Simulation summary

Within r2SCAN meta-GGA, Mn3Ge (Pmmn, #59) is found to have an unscreened Drude plasma frequency ħω_p of 3.21 eV, a minimum Drude plasma frequency over polarization directions of 2.72 eV, a lowest plasmon frequency of 17.62 eV, a percentage of solar radiation absorbed by an opaque slab of 47 %, a VLT (10 nm film) of 24 % and an energy width ΔE of the hyperbolic window of 0.00 eV. Within r2SCAN meta-GGA, RhMnCaSi2 (I-4m2, #119) is found to have a real relative permittivity (n² − k²) at 633 nm of 0.70 and an imaginary part of the dielectric constant at a wavelength of 633 nm of 18. Within r2SCAN meta-GGA, Fr3CmSb2O6 (P-3m1, #164) is found to have a formation energy from the elements of -2.0 eV/atom. Within r2SCAN meta-GGA, Ba3RuC3N3 (P63/m, #176) is found to have an interband imaginary permittivity ε″ at 3 eV of 8.1 and an interband imaginary permittivity ε″ at 5 eV of 2.6.